Computed values

[SevenNet-l3i5 (machine-learned potential)] VHfN2 (P4/mmm, no. 123): energy of mixing ΔE_mix (reference states: HfN and VN, both in space group Fm-3m) = 27.03 meV atom⁻¹